DFT results

CuNpBr6 (space group C2) by r2SCAN+rVV10 shifted to the HSE06 gap -> computed E_onset − Eg 0.09 eV, energy at which direct absorption first reaches 10 per micrometre 1.78 eV, optical absorption coefficient for vertical transitions at a wavelength of 589 nm 1.0 per μm, ideal solar conversion efficiency of a 0.5 micron thick PV cell without phonon-assisted absorption 24.9 %
C6H5N2O6Rb (space group P21/c) by r2SCAN+rVV10 -> effective mass of electrons along the crystallographic b axis 8.8 m0, me* (25° from [10−1]) 13 m0, me* (11° from [101]) 24 m0
SrNiAl3 (space group Pnma) by DFT-r2SCAN -> interband ε2 at 0.5 eV 58, interband ε2 at 0.75 eV 50, interband ε2 at 1 eV 35, interband ε2 at 1.25 eV 23, interband ε2 at 1.5 eV 20, interband ε2 at 2 eV 20
C10H10Na2O8S2 (space group P2_1/c) by r2SCAN+rVV10 -> energy above the ground-state hull 147 meV per atom, cohesion energy 4.83 eV per atom, ρ 1.87 g cm⁻³
Rb3AcPu2S6 (space group C2/m) by r2SCAN+rVV10 -> n(Pu 5f) per atom summed over filled states 5.3, plutonium 5f band centre (filled states only, valence band top at zero) -0.67 eV, n(S 3p) per atom summed over filled states 4.8, sulfur 3p band centre (filled states only, valence band top at zero) -2.62 eV
Na2Ni2NpTe4 (space group C2/m) by DFT-HSE06 -> computed VBM–CBM gap 0.00 eV
Ca2FeTaO6 (space group P21/m) by r2SCAN+U -> G-modulus 94.5 GPa, Young's modulus (Y) 240 GPa, Poisson's ratio 0.27, ρ 5.84 g cm⁻³, inverse volume compressibility 173 GPa, universal anisotropy 0.08
Ba3MgU2O9 (space group P-3m1) by r2SCAN+U -> mean Bader effective charge QB of Ba 1.59 e, mean Bader effective charge QB of Mg 1.76 e, mean Bader effective charge QB of U 2.74 e, mean Bader effective charge QB of O -1.33 e
ScMg2Au3 (space group P4/mmm) by DFT-r2SCAN -> bulk resistivity times mean free path along the axis where the product is largest 12.7 ×10⁻¹⁶ Ω m²
Ca2ZnBi2 (space group Cmc2_1) by r2SCAN+rVV10 -> elastic tensor component C11 93.3 GPa, elastic tensor component C12 33.0 GPa, elastic tensor component C13 26.7 GPa, elastic tensor component C22 71.6 GPa, elastic tensor component C23 22.2 GPa, elastic tensor component C33 35.7 GPa
Ba4Zn6F19 (space group I23) by DFT-r2SCAN -> magnitude of e²qQ/h at the Zn site 5.62 MHz, highest zero-field quadrupole resonance frequency of the Zn nuclei 1.62 MHz
Rb2TcBr6 (space group Fm-3m) by r2SCAN+rVV10 -> magnetization M 0.00 μB per atom
Sr4Hf3ZrO12 (space group P-1) by DFT-r2SCAN -> elastic tensor component C45 -0.1 GPa, elastic tensor component C46 0.1 GPa, elastic tensor component C56 0.2 GPa
TbMn2Si2 (space group I4/mmm) by DFT-r2SCAN -> bulk resistivity times mean free path along the axis where the product is largest 34.2 ×10⁻¹⁶ Ω m²
MgPd5Zn4 (space group P4/mmm) by DFT-r2SCAN -> DOS at EF 0.23 per eV per atom
ZrFeGa5 (space group P4/mmm) by DFT-r2SCAN (remark: metallic, and in good metals electrons carry most of the heat) -> K/μ 1.74, longitudinal sound velocity vL 5.06 km/s, S-wave velocity VS 2.89 km/s, mean acoustic wave velocity 3.21 km/s, Debye temperature 378 K, minimum lattice thermal conductivity 0.94 W/m-K
CsRb3Au4 (space group R-3m) by DFT-r2SCAN -> heat of formation -0.31 eV per atom
Ca2CrPt4Ge3 (space group P-4m2) by DFT-r2SCAN -> DOS at EF 0.48 per eV per atom
Sr2As (space group Pnnm) by DFT-HSE06 -> computed VBM–CBM gap 0.00 eV
RhPd8Ag2 (space group C2/m) by DFT-r2SCAN -> magnetization M 0.36 μB per atom
Zr5AgPb3 (space group P63/mcm) by DFT-r2SCAN -> 450 nm reflectance 43 %, 550 nm reflectance 48 %, 633 nm reflectance 50 %, 650 nm reflectance 50 %
Nb3Ni4Ge4 (space group Immm) by DFT-r2SCAN -> nearest-neighbour bond length d(Ni–Ge) 2.30 angstrom, nearest-neighbour bond length d(Nb–Ge) 2.69 angstrom
Mo3Se3I (space group R-3) by DFT-r2SCAN -> ρ 6.63 g cm⁻³
In2BiAs (space group I-42d) by r2SCAN+rVV10 -> solar absorptivity of the opaque material 58 %, VLT (10 nm film) 34 %, spectral width of the hyperbolic regime 0.00 eV, mean imaginary part of the interband dielectric function from 800 to 2500 nm 7.4
C7H13Cl2Mo2NO6 (space group P-1) by r2SCAN+rVV10 shifted to the HSE06 gap -> static index of refraction (electronic only) 1.88, electronic contribution to the dielectric constant 3.54, 589 nm refractive index 1.94, Δn (long-wavelength limit) 0.281, Δn at 589 nm 0.351, reciprocal dispersive power 17
YbPd2As2 (space group I4/mmm) by DFT-r2SCAN -> computed SOC-corrected band gap 0.00 eV
Y2Cu6Al (space group P-3m1) by DFT-r2SCAN -> ε1 at 633 nm -14, imaginary part of the dielectric function at 633 nm 13
Mg4InSn3 (space group Pmmm) by DFT-r2SCAN -> elastic tensor component C11 92.1 GPa, elastic tensor component C12 32.2 GPa, elastic tensor component C13 31.4 GPa, elastic tensor component C22 65.5 GPa, elastic tensor component C23 51.4 GPa, elastic tensor component C33 62.7 GPa
Sr2Au6Al (space group Fm-3m) by DFT-r2SCAN -> density of states at the Fermi level with spin-orbit coupling 0.32 per eV per atom
Ni5Pt (space group Cm) by DFT-r2SCAN -> computed SOC-corrected band gap 0.00 eV
YAu2Al (space group R-3m) by DFT-r2SCAN -> average volume of yttrium atoms by Bader partitioning 14.9 Å3, average volume of gold atoms by Bader partitioning 28.2 Å3, average volume of aluminum atoms by Bader partitioning 9.7 Å3
Pu2C3-type thorium sesquicarbide by DFT-r2SCAN -> Drude plasma energy ħΩ_p 2.22 eV, rms band velocity at the Fermi level 2.84 ×10⁵ m/s, interconnect figure of merit ρλ 31.3 ×10⁻¹⁶ Ω m²